DFT results

When a neutral native Ca interstitial (Ca_i) in CaSrNI in R3m (28-atom cell) is calculated with SOGGA, the net μ_spin per cell is 1.927 Bohr magnetons and the max. atomic spin moment m_s is 0.217 Bohr magnetons.

We ran vdW-DF-C09 on Nb2B3 (001) in Cmcm (9.3 Å film) and found that its calculated E_gap is 0.00 eV.

We ran r²SCAN+D3(BJ) on a P-for-S substitution (PS) (next to 2 Ac, 1 La and 3 Rb) in LaAcRb2S4 in P2/m (1 in 16) and found that its net μ_spin per cell is 1 Bohr magnetons and its max. atomic spin moment m_s is 0.636 Bohr magnetons.

We ran r²SCAN on Ga4NiCa (001) in Pmma (6.8 Å film) and found that its calculated E_gap is 0.00 eV.

We ran HLE16 on a neutral Ir antisite on the Zn site (IrZn) in Zn4IrY in F-43m (24-atom cell) and found that its calculated largest eigenvalue gap in the neighborhood of the Fermi level is 0.310 eV and its calculated HOMO-LUMO energy gap ΔE_HL is 0.000 eV.

We ran HSE on the (010) surface of Al4GaP3As2 in Cm (3.9 Å film) and found that its IP is 6.31 eV.

When TaCl3Br in C2/m is calculated with LDA (remark: doubtful: it relaxed to a cell whose proportions differ from the given one's by over 8%), the average electron effective mass is 1.23 m_e.

When ordered CaSnAs0.5P0.5 in P4mm is calculated with PET-OMAD-S (machine-learned potential), the compression modulus is 46 GPa.

We ran GGA-PBEsol on Pd4YSb2 (001) in P42/mnm (8.6 Å film) and found that its near-Fermi-level density of states (DOS, window half-width ≈ 0.2 eV) is 0.634 states/eV per atom.

When a Hg-for-Ag substitution (HgAg) (8-fold site) in CuAg2AsO4 in P1 (1 in 10) is calculated with MACE-MPA-0 (machine-learned potential), the ΔE_sub is 0.12 eV.

We ran GGA-PBEsol on a neutral Ru vacancy in TiNbWRu in Pmmm (32-atom cell, from the pure elements) and found that its E_form is 3.38 eV.

When neutral C at an interstitial site (C_i) in Al7Au in Fm-3m (64-atom cell) is calculated with GGA-PBEsol, the near-Fermi-level density of states (DOS, window half-width ≈ 0.4 eV) is 0.371 states/eV per atom.